Crystal  Case  Theory  Remark  Mean initial-state O 1s core-level shift (CLS) in binding energy vs. the same atoms without the defect [eV]
non-crystalline InGaZnO₄  15 O atoms (those within 4 Å of the defect) at an O vacancy holding one H (charge -1; as H on metal; the missing O was bonded to 1 In, 1 Ga and 2 Zn; nearest metals Ga at 2.0 Å, In at 2.1 Å, Zn at 2.3 Å, Zn at 2.4 Å and In at 3.6 Å)  r²SCAN  not checked against measurements; a learned potential made the glass; it may ionize in a larger cell; metals trap two of the electrons, and in HSE06 such forms are almost never as stable as charge +1; without the cell's charged background, about 0.2 eV higher per unit of positive charge  -0.12